Simulation summary

crystal & system & theory & remark & O 1s core-level shift (CLS) from the mean O binding energy in the pristine film [eV] \\
\hline
a-InGaZnO$_{4}$ (cooling rate 3 K/ps) & O atom (neighbours Zn at 1.84 Å (which has 4 O), Ga at 1.88 Å (5 O), In at 2.14 Å (6 O); 2.32 Å from the defect) at an O vacancy (charge 0; the missing O was bonded to 1 In, 1 Ga and 2 Zn; nearest metals Ga at 1.6 Å, Zn at 1.9 Å, Zn at 2.5 Å, In at 2.5 Å and Ga at 3.5 Å) & LAK ΔSCF on r2SCAN geometries & not checked against measurements; a learned potential made the glass & -0.76 \\